Computed values

[ωB97M-V//ωB97X-D3(BJ)] dissociation of gas-phase IrH⁺ into Ir⁺ and H (remark: not checked against measurements; includes a large, rough spin-orbit shift; a ground state's spin is unsure): energy change on dissociation at 0 K = 3.08 eV